* Si13 Sn3 (Cm), neutral Sn vacancy (site 1 of 3), 32-atom host supercell, Si-rich regime: DFT (PBEsol) (remark: doubtful: it relaxed to a cell whose proportions differ from the given one's by over 8%) energy of formation 2.52 eV
* Ni2 S3 Se1, neutral S vacancy in a sheet, simulation box of 36 atoms: DFT (r2SCAN) computed width of the largest electronic gap close to EF 0.343 eV, computed energy of the lowest unoccupied state relative to the highest occupied state 0.343 eV
* Al2 Bi1 Sb1 (110) (I-42d), 13.3 Å thin film: SevenNet-l3i5 (machine-learned potential) surface energy γ 0.38 J/m^2
* Ni8Ga2Sb (C2/m), (001) surface, 5.5 Å film: DFT (PBEsol) surface energy γ 2.19 J/m^2
* Ir2O2F3, (001) film, about 11 Å thick (on the ordered crystal's own axes), with Cl for the outermost F: DFT (PBEsol) net magnetic moment μ 0.07 μB per atom
* Cu1 Sc1 Se2 (11-20) (P3m1), 11.7 Å thin film: DFT (PBEsol) electron affinity χ 3.92 eV
* Cu4 Y1 (Fmmm), Zr on the Y site, sublattice concentration 1/6: DFT (r2SCAN) ΔE_sub 0.31 eV
* Ba1 S3 Y2 (10-10) (P-3m1), 13.8 Å thin film: MACE-MPA-0 (machine-learned potential) surface energy γ 1.06 J/m^2
* Br1 Cd1 Sb1 Sr1 (R-3m), neutral Cd self-interstitial, 32-atom host supercell, chemical potentials taken from the elemental phases: MACE-MPA-0 (machine-learned potential) (remark: doubtful: it includes the strain energy of another functional's geometry) energy of formation 1.26 eV
* In1 Ru3 Sc2 (Cmmm): PET-OMAD-S (machine-learned potential) wavenumber of the lowest-lying optical phonon at the Brillouin zone centre (negative if imaginary) 90.22 cm⁻¹
* hafnium indium carbide (11-20) (R3m), 4.9 Å thin film: r²SCAN+SOC WF 3.66 eV
* Mo5 N4 Ti2 V1 (Pmm2), neutral N vacancy (next to 5 Mo and 1 V), 24-atom host supercell, chemical potentials taken from the elemental phases: DFT-LDA (remark: doubtful: it includes the strain energy of another functional's geometry) energy of formation 2.63 eV
* Ni1 Pd2 (C2/m): MEAM (force field) average volume per atom 13.7 Å³ per atom
* Br6 Cu1 Mn1 (C2/m), neutral Br self-interstitial, 24-atom host supercell, chemical potentials taken from the elemental phases: PET-OMat-S (machine-learned potential) (remark: doubtful: it includes the strain energy of another functional's geometry) energy of formation 0.81 eV
* Ir1 Li1 Sn1 Ti1 (F-43m): DFT (PBEsol) average volume per atom 15.2 Å³ per atom
* Tl3Cu3Ta2S8 (P1), Se substituting for S (site 1 of 4), 1 in 16: hybrid DFT (HSE06) computed width of the largest electronic gap close to EF 2.851 eV, computed energy of the lowest unoccupied state relative to the highest occupied state 2.851 eV